First-principles data

Formula; Theory; Remark; Phonon heat capacity Cv(100 K) in the harmonic approximation [J/g·K]; Phonon heat capacity Cv(150 K) in the harmonic approximation [J/g·K]; Phonon heat capacity Cv(200 K) in the harmonic approximation [J/g·K]; Phonon heat capacity Cv(250 K) in the harmonic approximation [J/g·K]; Phonon heat capacity Cv(300 K) in the harmonic approximation [J/g·K]; Phonon heat capacity Cv(400 K) in the harmonic approximation [J/g·K]
amorphous Si67N17H16 at 2.361 g/cm³; r2SCAN+rVV10; a learned potential made the glass; 0.271; 0.440; 0.578; 0.685; 0.766; 0.879
glassy Si0.53Y0.24Zr0.23O1.144N0.49; r2SCAN+rVV10; a learned potential made the glass; 0.196; 0.308; 0.399; 0.472; 0.530; 0.612